Calculated properties

H-doped Σ5 (001) twist grain boundary of fcc Ir, solute coverage of 1.35 nm⁻² by RPBE (remark: the same calculation in r2SCAN missed its lab check) -> most negative segregation energy among the sites, from the most stable site in bulk Ir (negative = attractive) -0.63 eV